formula, system, theory, remark, result
layered hexagonal Al0.75Sc0.25N (layers constrained to be planar) doped with 6.25% Be on the cation sublattice and charge-compensated by 2.08% vacancies on the N sublattice, "fully relaxed, single Al33Sc12Be3N47 SQS", r²SCAN+rVV10, -, V/N_cation 21.06 Å^3; unit-cell c/a ratio 1.249
intact N2 molecule in the interstitial space of amorphous In–Ga–Zn oxide (In/Ga/Zn = 2/1/1), "void-adjacent site where it sits as molecular N2 in charge state 0, neither N bonded to a metal, E_F at the CBM, relative to N2 gas", HSE06 (relaxed in HSE06), a learned potential made the glass; not checked against measurements; without dispersion; one site in one model, formation energy at charge 0 1.42 eV
"H loss from C2H4* to give CH2CH* and H* on Si-terminated C49-TiSi2(021) (a axis shortest, b axis longest)", -, RPBE//rev-vdW-DF2, -, activation barrier relative to the adsorbed reactant 1.05 eV; E_TS relative to the gas-phase reactant 0.53 eV
"H-covered NiSi(010) (MnP structure type), 7.0 H atoms nm⁻², random deposition followed by annealing", "2-sample average, 114 Å² lateral cell", LAK + Boltzmann transport, the same calculation in r2SCAN missed its lab check on pure metals, "diffuse scattering fraction 1 - p (0 for specular scattering) 0.866; surface-scattering contribution to the resistivity–thickness product per surface, thick-film limit, averaged over current directions 18.83 μΩ cm nm; dρ/d(1/t) per surface in the thick-film limit, J ∥ [100] 14.32 μΩ cm nm; dρ/d(1/t) per surface in the thick-film limit, J ∥ [001] 23.35 μΩ cm nm"